Simulation summary

1. Ag3Au3Sn2 [Pm]: DFT-LDA electronic density of states near the Fermi level (within about 0.2 eV) 0.273 states/eV per atom
2. CoPdNi [P3m1]: DFT (PBEsol) electronic density of states near the Fermi level (within about 0.2 eV) 1.197 states/eV per atom, average electron speed at the Fermi level 3.066 10⁵ m/s, spin polarization ratio near the Fermi energy -71.36 %, largest on-site spin moment 1.805 μB